1. monoclinic intermetallic NiIr5 (space group Cm): r²SCAN worst-axis ρ0λ 13.2 ×10⁻¹⁶ Ω m²
2. orthorhombic Sr2MnGaSe5 (strontium manganese gallium selenide) (space group Cmc21): r2SCAN+rVV10 worst-axis ρ0λ 91.1 ×10⁻¹⁶ Ω m², spin polarization of the current 100 %
3. tetragonal intermetallic Fe3CoRh12 (space group P4/mmm): r²SCAN worst-axis ρ0λ 13.6 ×10⁻¹⁶ Ω m², spin polarization of the current 8 %
4. Ca4Ag5Au2 (space group P2/m): r²SCAN worst-axis ρ0λ 21.0 ×10⁻¹⁶ Ω m²
5. trigonal YSc3C2Te2 (space group P3m1): r²SCAN worst-axis ρ0λ 159 ×10⁻¹⁶ Ω m²
6. Ce2Ru2Al (space group Cmce): r²SCAN worst-axis ρ0λ 20.6 ×10⁻¹⁶ Ω m², spin polarization of the current -13 %
7. GaSn5 (space group Cmmm): r²SCAN worst-axis ρ0λ 7.80 ×10⁻¹⁶ Ω m²
8. monoclinic intermetallic Sc8Fe2Au (space group C2/m): r²SCAN worst-axis ρ0λ 59.2 ×10⁻¹⁶ Ω m²
9. tetragonal ordered Hf2.5Ti0.5In (space group I4/mmm): r²SCAN worst-axis ρ0λ 22.7 ×10⁻¹⁶ Ω m²
10. tetragonal intermetallic LaAu2In2 (space group P4/nmm): r²SCAN worst-axis ρ0λ 19.3 ×10⁻¹⁶ Ω m²
11. tetragonal intermetallic TiWMn2 (space group P4/mmm): r²SCAN worst-axis ρ0λ 19.8 ×10⁻¹⁶ Ω m²
12. tetragonal PtAlCrO6 (platinum aluminum chromium oxide) (space group P42nm): r²SCAN worst-axis ρ0λ 589 ×10⁻¹⁶ Ω m², spin polarization of the current 100 %